Computed values

## wurtzite beryllium oxide, O vacancy (V_O), charge 0, atom: Be with 3 O at 1.65 to 1.66 Å, 1.6 Å from the defect
r²SCAN ΔSCF results
remark: such values missed their lab check, which had only other elements
Be 1s XPS chemical shift relative to the defect-free host: -0.56 eV
initial-state contribution to the Be 1s core-level shift relative to the perfect crystal: 0.22 eV
screening contribution to the Be 1s binding-energy shift with respect to the pristine crystal: -0.78 eV